Crystal & System & Method & Remark & Result \\
\hline
HfGa₃ on a 6H-SiC(0001) substrate & - & r2SCAN meta-GGA & - & interfacial energy σ 1.66 J m-2 \\
Al₂O₃ with a Ca₃Cd metal gate & - & r2SCAN meta-GGA & a learned potential made the glass; this method failed a lab check: effective work function on HfO₂ & gate electrode EWF 3.173 eV \\
TiGe₂(010) film on Ge(001) substrate, Pt on the Ti site at the interface & 1.24 x 10^14 cm^-2 & r2SCAN meta-GGA & another sort of site lies lower; the Fermi level reaches a band edge; an idealized interface; this method failed its lab check & electron Schottky barrier height 0.34 eV; hole Schottky barrier height 0.01 eV \\
cubic CoSi₂(110)/orthorhombic Sr₂Si(100) junction & - & r2SCAN+rVV10 & this method failed a lab check: work of separation & interface separation energy 1.45 J m-2 \\